Computed values

gaseous dmae, name: 2-dimethylaminoethoxyl radical by G0W0@ωB97X-D3(BJ)//ωB97X-D3(BJ) (remark: not checked against measurements) → binding energy of occupied level 1 (counted from the highest, with levels of like energy grouped) 8.6 eV, binding energy of occupied level 2 (counted from the highest, with levels of like energy grouped) 8.8 eV, binding energy of occupied level 3 (counted from the highest, with levels of like energy grouped) 9.8 eV, binding energy of occupied level 4 (counted from the highest, with levels of like energy grouped) 10.4 eV, binding energy of occupied level 5 (counted from the highest, with levels of like energy grouped) 11.5 eV, binding energy of occupied level 6 (counted from the highest, with levels of like energy grouped) 13.2 eV
gaseous AlCpMe2, name: (cyclopentadienyl)dimethylaluminium by G0W0@ωB97X-D3(BJ)//ωB97X-D3(BJ) → binding energy of occupied level 1 (counted from the highest, with levels of like energy grouped) 8.3 eV
gaseous P(tBu), name: (tert-butyl)phosphorus by G0W0@ωB97X-D3(BJ)//ωB97X-D3(BJ) (remark: not checked against measurements) → binding energy of occupied level 1 (counted from the highest, with levels of like energy grouped) 8.9 eV, binding energy of occupied level 2 (counted from the highest, with levels of like energy grouped) 10.0 eV, binding energy of occupied level 3 (counted from the highest, with levels of like energy grouped) 10.5 eV, binding energy of occupied level 4 (counted from the highest, with levels of like energy grouped) 12.2 eV, binding energy of occupied level 5 (counted from the highest, with levels of like energy grouped) 13.4 eV, binding energy of occupied level 6 (counted from the highest, with levels of like energy grouped) 14.0 eV
gaseous Nb(NEt2), name: (diethylamido)niobium by G0W0@ωB97X-D3(BJ)//ωB97X-D3(BJ) (remark: not checked against measurements) → binding energy of occupied level 1 (counted from the highest, with levels of like energy grouped) 6.3 eV, binding energy of occupied level 2 (counted from the highest, with levels of like energy grouped) 6.5 eV, binding energy of occupied level 3 (counted from the highest, with levels of like energy grouped) 8.5 eV, binding energy of occupied level 4 (counted from the highest, with levels of like energy grouped) 10.9 eV, binding energy of occupied level 5 (counted from the highest, with levels of like energy grouped) 12.1 eV, binding energy of occupied level 6 (counted from the highest, with levels of like energy grouped) 12.6 eV
gaseous MoOS, name: oxosulfidomolybdenum by G0W0@ωB97X-D3(BJ)//ωB97X-D3(BJ) (remark: not checked against measurements) → binding energy of occupied level 1 (counted from the highest, with levels of like energy grouped) 8.4 eV, binding energy of occupied level 2 (counted from the highest, with levels of like energy grouped) 8.9 eV, binding energy of occupied level 3 (counted from the highest, with levels of like energy grouped) 9.6 eV, binding energy of occupied level 4 (counted from the highest, with levels of like energy grouped) 9.9 eV, binding energy of occupied level 5 (counted from the highest, with levels of like energy grouped) 10.7 eV, binding energy of occupied level 6 (counted from the highest, with levels of like energy grouped) 10.8 eV
gaseous BMe2(NHtBu), name: (tert-butylamino)dimethylborane by G0W0@ωB97X-D3(BJ)//ωB97X-D3(BJ) → binding energy of occupied level 1 (counted from the highest, with levels of like energy grouped) 9.6 eV, binding energy of occupied level 2 (counted from the highest, with levels of like energy grouped) 10.8 eV, binding energy of occupied level 3 (counted from the highest, with levels of like energy grouped) 11.5 eV, binding energy of occupied level 4 (counted from the highest, with levels of like energy grouped) 12.3 eV, binding energy of occupied level 5 (counted from the highest, with levels of like energy grouped) 13.2 eV, binding energy of occupied level 6 (counted from the highest, with levels of like energy grouped) 13.5 eV
gaseous PtOF2, name: difluorooxoplatinum by G0W0@ωB97X-D3(BJ)//ωB97X-D3(BJ) (remark: not checked against measurements) → binding energy of occupied level 1 (counted from the highest, with levels of like energy grouped) 11.6 eV, binding energy of occupied level 2 (counted from the highest, with levels of like energy grouped) 12.0 eV, binding energy of occupied level 3 (counted from the highest, with levels of like energy grouped) 12.1 eV, binding energy of occupied level 4 (counted from the highest, with levels of like energy grouped) 12.6 eV, binding energy of occupied level 5 (counted from the highest, with levels of like energy grouped) 12.7 eV, binding energy of occupied level 6 (counted from the highest, with levels of like energy grouped) 13.3 eV
gaseous Ru(CO)2(NH3), name: amminedicarbonylruthenium by G0W0@ωB97X-D3(BJ)//ωB97X-D3(BJ) (remark: not checked against measurements) → binding energy of occupied level 1 (counted from the highest, with levels of like energy grouped) 6.4 eV, binding energy of occupied level 2 (counted from the highest, with levels of like energy grouped) 7.6 eV, binding energy of occupied level 3 (counted from the highest, with levels of like energy grouped) 7.9 eV, binding energy of occupied level 4 (counted from the highest, with levels of like energy grouped) 8.9 eV, binding energy of occupied level 5 (counted from the highest, with levels of like energy grouped) 13.0 eV, binding energy of occupied level 6 (counted from the highest, with levels of like energy grouped) 14.2 eV
gaseous AlMe2(dmp), name: (3-dimethylaminopropyl)dimethylaluminium by G0W0@ωB97X-D3(BJ)//ωB97X-D3(BJ) → binding energy of occupied level 1 (counted from the highest, with levels of like energy grouped) 8.8 eV
gaseous LaCl2(NMe2), name: dichloro(dimethylamido)lanthanum by G0W0@ωB97X-D3(BJ)//ωB97X-D3(BJ) (remark: not checked against measurements) → binding energy of occupied level 1 (counted from the highest, with levels of like energy grouped) 8.7 eV, binding energy of occupied level 2 (counted from the highest, with levels of like energy grouped) 10.5 eV, binding energy of occupied level 3 (counted from the highest, with levels of like energy grouped) 10.9 eV, binding energy of occupied level 4 (counted from the highest, with levels of like energy grouped) 11.2 eV, binding energy of occupied level 5 (counted from the highest, with levels of like energy grouped) 11.3 eV, binding energy of occupied level 6 (counted from the highest, with levels of like energy grouped) 11.4 eV
gaseous Co(tmeda), name: (tetramethylethylenediamine)cobalt by G0W0@ωB97X-D3(BJ)//ωB97X-D3(BJ) (remark: not checked against measurements; a ground state's spin is unsure) → binding energy of occupied level 1 (counted from the highest, with levels of like energy grouped) 4.6 eV, binding energy of occupied level 2 (counted from the highest, with levels of like energy grouped) 4.8 eV, binding energy of occupied level 3 (counted from the highest, with levels of like energy grouped) 5.3 eV, binding energy of occupied level 4 (counted from the highest, with levels of like energy grouped) 5.5 eV, binding energy of occupied level 5 (counted from the highest, with levels of like energy grouped) 6.9 eV, binding energy of occupied level 6 (counted from the highest, with levels of like energy grouped) 6.9 eV
gaseous ZnCl(dmp), name: chloro(3-dimethylaminopropyl)zinc by G0W0@ωB97X-D3(BJ)//ωB97X-D3(BJ) → binding energy of occupied level 1 (counted from the highest, with levels of like energy grouped) 8.9 eV
gaseous IrO2H2, name: dihydridodioxoiridium by G0W0@ωB97X-D3(BJ)//ωB97X-D3(BJ) (remark: not checked against measurements) → binding energy of occupied level 1 (counted from the highest, with levels of like energy grouped) 9.4 eV, binding energy of occupied level 2 (counted from the highest, with levels of like energy grouped) 11.1 eV, binding energy of occupied level 3 (counted from the highest, with levels of like energy grouped) 11.3 eV, binding energy of occupied level 4 (counted from the highest, with levels of like energy grouped) 11.7 eV, binding energy of occupied level 5 (counted from the highest, with levels of like energy grouped) 12.2 eV, binding energy of occupied level 6 (counted from the highest, with levels of like energy grouped) 12.5 eV
gaseous AlMe(OMe), name: methoxo(methyl)aluminium by G0W0@ωB97X-D3(BJ)//ωB97X-D3(BJ) (remark: not checked against measurements) → binding energy of occupied level 1 (counted from the highest, with levels of like energy grouped) 7.6 eV, binding energy of occupied level 2 (counted from the highest, with levels of like energy grouped) 10.8 eV, binding energy of occupied level 3 (counted from the highest, with levels of like energy grouped) 11.2 eV, binding energy of occupied level 4 (counted from the highest, with levels of like energy grouped) 11.2 eV, binding energy of occupied level 5 (counted from the highest, with levels of like energy grouped) 11.9 eV, binding energy of occupied level 6 (counted from the highest, with levels of like energy grouped) 14.0 eV
gaseous ReO3(OH), name: hydroxotrioxorhenium by G0W0@ωB97X-D3(BJ)//ωB97X-D3(BJ) (remark: not checked against measurements) → binding energy of occupied level 1 (counted from the highest, with levels of like energy grouped) 12.2 eV, binding energy of occupied level 2 (counted from the highest, with levels of like energy grouped) 12.4 eV, binding energy of occupied level 3 (counted from the highest, with levels of like energy grouped) 13.0 eV, binding energy of occupied level 4 (counted from the highest, with levels of like energy grouped) 13.4 eV, binding energy of occupied level 5 (counted from the highest, with levels of like energy grouped) 14.1 eV, binding energy of occupied level 6 (counted from the highest, with levels of like energy grouped) 14.9 eV
gaseous WHCl3, name: trichlorohydridotungsten by G0W0@ωB97X-D3(BJ)//ωB97X-D3(BJ) (remark: not checked against measurements) → binding energy of occupied level 1 (counted from the highest, with levels of like energy grouped) 8.5 eV, binding energy of occupied level 2 (counted from the highest, with levels of like energy grouped) 12.2 eV, binding energy of occupied level 3 (counted from the highest, with levels of like energy grouped) 12.3 eV, binding energy of occupied level 4 (counted from the highest, with levels of like energy grouped) 12.5 eV, binding energy of occupied level 5 (counted from the highest, with levels of like energy grouped) 12.7 eV, binding energy of occupied level 6 (counted from the highest, with levels of like energy grouped) 12.9 eV
gaseous AlCl(OH), name: chloro(hydroxo)aluminium by G0W0@ωB97X-D3(BJ)//ωB97X-D3(BJ) (remark: not checked against measurements) → binding energy of occupied level 1 (counted from the highest, with levels of like energy grouped) 8.8 eV, binding energy of occupied level 2 (counted from the highest, with levels of like energy grouped) 12.1 eV, binding energy of occupied level 3 (counted from the highest, with levels of like energy grouped) 12.1 eV, binding energy of occupied level 4 (counted from the highest, with levels of like energy grouped) 12.7 eV, binding energy of occupied level 5 (counted from the highest, with levels of like energy grouped) 13.0 eV, binding energy of occupied level 6 (counted from the highest, with levels of like energy grouped) 13.4 eV
gaseous IrCl3(NH2), name: amidotrichloroiridium by G0W0@ωB97X-D3(BJ)//ωB97X-D3(BJ) (remark: not checked against measurements) → binding energy of occupied level 1 (counted from the highest, with levels of like energy grouped) 9.8 eV, binding energy of occupied level 2 (counted from the highest, with levels of like energy grouped) 10.0 eV, binding energy of occupied level 3 (counted from the highest, with levels of like energy grouped) 10.3 eV, binding energy of occupied level 4 (counted from the highest, with levels of like energy grouped) 11.0 eV, binding energy of occupied level 5 (counted from the highest, with levels of like energy grouped) 11.3 eV, binding energy of occupied level 6 (counted from the highest, with levels of like energy grouped) 11.6 eV
gaseous Sn(allyl), name: (allyl)tin by G0W0@ωB97X-D3(BJ)//ωB97X-D3(BJ) (remark: not checked against measurements) → binding energy of occupied level 1 (counted from the highest, with levels of like energy grouped) 6.5 eV, binding energy of occupied level 2 (counted from the highest, with levels of like energy grouped) 8.6 eV, binding energy of occupied level 3 (counted from the highest, with levels of like energy grouped) 9.7 eV, binding energy of occupied level 4 (counted from the highest, with levels of like energy grouped) 10.1 eV, binding energy of occupied level 5 (counted from the highest, with levels of like energy grouped) 13.2 eV, binding energy of occupied level 6 (counted from the highest, with levels of like energy grouped) 13.6 eV
gaseous SnMeBr, name: bromo(methyl)tin by G0W0@ωB97X-D3(BJ)//ωB97X-D3(BJ) → binding energy of occupied level 1 (counted from the highest, with levels of like energy grouped) 8.8 eV
gaseous FeCpH, name: (cyclopentadienyl)hydridoiron by G0W0@ωB97X-D3(BJ)//ωB97X-D3(BJ) (remark: not checked against measurements) → binding energy of occupied level 1 (counted from the highest, with levels of like energy grouped) 8.3 eV, binding energy of occupied level 2 (counted from the highest, with levels of like energy grouped) 8.6 eV, binding energy of occupied level 3 (counted from the highest, with levels of like energy grouped) 9.4 eV, binding energy of occupied level 4 (counted from the highest, with levels of like energy grouped) 9.7 eV, binding energy of occupied level 5 (counted from the highest, with levels of like energy grouped) 10.3 eV, binding energy of occupied level 6 (counted from the highest, with levels of like energy grouped) 11.0 eV
gaseous RuOF, name: fluorooxoruthenium by G0W0@ωB97X-D3(BJ)//ωB97X-D3(BJ) (remark: not checked against measurements; a ground state's spin is unsure) → binding energy of occupied level 1 (counted from the highest, with levels of like energy grouped) 8.7 eV, binding energy of occupied level 2 (counted from the highest, with levels of like energy grouped) 9.9 eV, binding energy of occupied level 3 (counted from the highest, with levels of like energy grouped) 10.4 eV, binding energy of occupied level 4 (counted from the highest, with levels of like energy grouped) 13.4 eV, binding energy of occupied level 5 (counted from the highest, with levels of like energy grouped) 13.9 eV, binding energy of occupied level 6 (counted from the highest, with levels of like energy grouped) 14.2 eV
gaseous SnMe2(NH2), name: amidodimethyltin by G0W0@ωB97X-D3(BJ)//ωB97X-D3(BJ) (remark: not checked against measurements) → binding energy of occupied level 1 (counted from the highest, with levels of like energy grouped) 7.3 eV, binding energy of occupied level 2 (counted from the highest, with levels of like energy grouped) 9.4 eV, binding energy of occupied level 3 (counted from the highest, with levels of like energy grouped) 9.9 eV, binding energy of occupied level 4 (counted from the highest, with levels of like energy grouped) 10.1 eV, binding energy of occupied level 5 (counted from the highest, with levels of like energy grouped) 10.4 eV, binding energy of occupied level 6 (counted from the highest, with levels of like energy grouped) 11.4 eV
gaseous SiCl(NH3), name: amminechlorosilicon by G0W0@ωB97X-D3(BJ)//ωB97X-D3(BJ) (remark: not checked against measurements) → binding energy of occupied level 1 (counted from the highest, with levels of like energy grouped) 6.4 eV, binding energy of occupied level 2 (counted from the highest, with levels of like energy grouped) 9.2 eV, binding energy of occupied level 3 (counted from the highest, with levels of like energy grouped) 9.8 eV, binding energy of occupied level 4 (counted from the highest, with levels of like energy grouped) 11.2 eV, binding energy of occupied level 5 (counted from the highest, with levels of like energy grouped) 11.5 eV, binding energy of occupied level 6 (counted from the highest, with levels of like energy grouped) 13.2 eV